Calculated properties

* amorphous InGaZnO4, O atom (of a hydroxyl; neighbours Ga at 1.89 Å (which has 5 O), In at 2.08 Å (5 O); H at 1.013 Å; 1.01 Å from the defect) at interstitial H (charge +1; as a hydroxyl; nearest metals Ga at 2.5 Å, In at 2.6 Å, In at 2.7 Å, In at 2.9 Å and Ga at 2.9 Å): r²SCAN with a full core hole (remark: such values missed their lab check; a learned potential made the glass; includes a lasting rearrangement of the glass) O K-edge absorption onset shift relative to the same atom without the defect 1.45 eV, E_centroid(with defect) − E_centroid(without defect) for the same atom's O K-edge absorption 1.23 eV